Simulation summary

Within r2SCAN, MnFeGe in Pnma is found to have a largest atomic magnetic moment of 3.37 μ_B, a spontaneous magnetization of 1.58 T, an absolute DOS spin polarization at E$_{F}$ of 8 % and a lowest energy among non-FM spin configurations, referenced to FM of 100 meV per magnetic atom. BaLa$_{2}$O$_{4}$ in Fd$\bar{3}$m was studied in r2SCAN, where its volume per atom equals 20.6 Å³ per atom. a (112)-oriented orthorhombic yttrium nickelate perovskite surface was studied in r2SCAN, where its surface energy per unit area equals 1.50 J/m². a (112)-oriented YPt$_{5}$Al surface in P4/mmm was studied in r2SCAN, where its surface energy per unit area equals 1.66 J/m². Within r2SCAN, La$_{2}$CuAlO$_{6}$ in R$\bar{3}$ is found to have an E$_{f}$ of -2.89 eV atom⁻¹. BeRh2O4 in Pnma (ion: Cu, by: interstitial, directions: 1) was studied in r²SCAN (on a learned potential's structures, which DFT didn't relax again where its forces were small, with any size correction from that potential's own relaxations), where its interstitial Cu migration barrier along the lowest-energy path equals 1.33 eV. Within r²SCAN+rVV10, Li10RhIrPd8In12 in F-43m is found to have a calculated density of 8.17 g/cm3, an energy above the convex hull of competing phases of 26 meV atom⁻¹, an atomization energy per atom of 3.54 eV atom⁻¹ and a N(E$_{F}$) of 0.34 per eV per atom. Within r²SCAN+rVV10, a (110)-oriented TlYSe$_{2}$ surface in I4/mcm (remark: the crystal distorts in a learned potential) is found to have a χ (semilocal DFT) of 3.75 eV and an ionization potential (semilocal DFT) of 4.71 eV. SnGeO$_{2}$F$_{4}$ in P2$_{1}$/c was studied in r²SCAN+rVV10, where its magnetic moment equals 0.00 μB per atom. Within HSE06, In$_{2}$GeTeSe in P3m1 is found to have a calculated VBM–CBM gap of 0.47 eV. Within r²SCAN+rVV10, Rb$_{2}$VSe$_{3}$ in C2/m is found to have a volume per atom of 33.0 Å³ per atom. Within r2SCAN, NbGeSb in Pnma is found to have an E$_{f}$ of -0.34 eV atom⁻¹.